Simulation summary

With WC, we obtain for a Zn atom occupying a Co lattice site (site 4 of 5) in hexagonal RhCo₄ in P6̄m2 (x_Zn = 12.5%) a density of states within about 0.4 eV of the Fermi level of 1.046 states/eV per atom, a spin polarisation near the Fermi level of -27.00 %, a net spin moment of the cell of 12.38 μB and a largest spin moment on one atom of 1.849 μB.
With HISS+SOC, we obtain for a S atom occupying an O lattice site (site 1 of 3) in monoclinic LaScGeO₅ in C2/c (x_S = 5%) a calculated widest gap near the Fermi level of 4.643 eV and a calculated gap between filled and empty levels of 4.643 eV.
With LDA, we obtain for a monoclinic Ti₃Cu₂Al₄(0 0 1) slab in C2/m (20.3 Å thick layer) a work function of 4.4 eV.
With rev-vdW-DF2, we obtain for a (001)-oriented film of Pb₈Te (ca. 10 Å thick) a density of states within about 0.2 eV of the Fermi level of 0.527 states/eV per atom.
Calculations on In2Se2S3 in C2/m with rev-vdW-DF2 yield a formation energy of -0.3 eV per atom.
With PBEsol, we obtain for monoclinic Ag₆ZnGa₅ in C2/m a formation energy of 0.0 eV per atom.
Calculations on the (100) surface of SrPd2Ge2 in I4/mmm (6.6 Å film) with PET-OMat-S (machine-learned potential) yield a surface energy of 0.8 J/m².
Calculations on rhombohedral Ir₂CoPt in R3m with PBEsol yield a density of states within about 0.4 eV of the Fermi level of 1.186 states/eV per atom, a spin polarisation near the Fermi level of -16.30 % and a largest spin moment on one atom of 1.627 μB.
Calculations on a neutral Se-site vacancy in tetragonal K₂Sc₂Bi₂Se in I4/mmm (35-atom cell, μi = μi(pure element)) with MACE-MPA-0 (machine-learned potential) yield a formation energy of 3.5 eV.
With r2SCAN+rVV10, we obtain for a tetragonal V₈N(1 0 0) slab in P4₂/mnm (8.6 Å thick layer) a calculated band gap of 0.0 eV.
Calculations on TiIrCo2 in P4/mmm with PBEsol yield a density of states within about 0.4 eV of the Fermi level of 1.147 states/eV per atom.
With rVV10, we obtain for a two-dimensional crystal of monoclinic Zr₃TaSe₇Te in Cm (2 ML) a cleavage energy of 0.4 J/m².